low-density a-InGaZnO$_4$ (ρ = 4.75 g/cm³), Ga atom (neighbours O at 1.81, 1.84 and 1.84 Å; H at 1.65 Å; nearest metal In at 2.97 Å; 1.65 Å from the defect) at an O vacancy holding one H (charge +1; as H on metal; the missing O was bonded to 1 Ga and 3 Zn; nearest metals Ga at 1.7 Å, Zn at 2.0 Å, Zn at 2.3 Å, Zn at 2.6 Å and Ga at 3.8 Å) | HSE06 on r2SCAN geometries (remark: such values missed their lab check; a learned potential made the glass) | quadrupole coupling C_Q of ⁷¹Ga: 16.1 MHz | field-gradient asymmetry η: 0.44